Calculated properties

compound; method; remark; standard redox potential (vs. SHE) [V]
aqueous reduction half-cell reaction [TiOCl2(H2O)3] + H⁺ + e⁻ ⇌ [TiCl2(OH)(H2O)3]; ωB97M-V/C-PCM//B3LYP-D4 with no outer waters; "the same calculation in ωB97M-V/SMD missed its lab check; a structure keeps a stray imaginary mode"; 0.40
aqueous half-reaction [TiOF4]²⁻ + H2O + H⁺ + e⁻ ⇌ [TiF4(OH)(H2O)]²⁻; r²SCAN-D4/SMD//B3LYP-D4 with 12 explicit outer waters; the method's mean absolute error on like measurements is 0.30 V; -0.75
single-electron reduction [TiCl4(H2O)2] → [TiCl4(H2O)2]⁻ in aqueous solution; r²SCAN-D4/SMD//B3LYP-D4 with no outer waters and a literature proton hydration energy; "the same calculation in ωB97M-V/SMD missed its lab check; the method's mean absolute error on like measurements is 0.26 V"; -0.15
reduction [VOF2(OH)(H2O)]⁻ + H2O + H⁺ + e⁻ = [VF2(OH)2(H2O)2]⁻ in aqueous solution; PBE0-D3(BJ)/SMD//B3LYP-D4 with no outer waters; "the same calculation in ωB97M-V/SMD missed its lab check; the method's mean absolute error on like measurements is 0.38 V"; -0.05